Calculated properties

r2SCAN run on largely disordered BaY on amorphous Al2O3 with 2 O/nm² between them (remark: a learned potential made the glass; this method failed its lab check) finished: effective metal work function = 3.097 eV
r2SCAN run on largely disordered CuZr/a-HfO2 interface, with 2 interfacial O atoms per nm² (remark: a learned potential made the glass; this method failed its lab check) finished: effective metal work function = 3.641 eV
r2SCAN run on Ti3W/a-HfO2 interface (remark: a learned potential made the glass; this method failed a lab check: effective work function on HfO₂) finished: effective metal work function = 3.589 eV
r2SCAN run on crystalline Ni3Al on amorphous ZrO2 with 2 O/nm² between them (remark: a learned potential made the glass; this method failed its lab check) finished: effective metal work function = 4.188 eV